First-principles data

Within TM, a neutral Sn vacancy (8-fold site) in CsRb3Cd2Sn2 [Pm] (32-atom cell, from the pure elements) (remark: doubtful: it includes the strain energy of another functional's geometry) is found to have a defect formation energy of 1.73 eV.
Ge incorporated on the Al sublattice in tetragonal LaYAl2 [#123] (on 1 of 16 sublattice sites) was studied in DFT (LDA), where its density of electronic states g(E) within roughly 0.4 eV on either side of the Fermi level equals 0.526 states/eV per atom.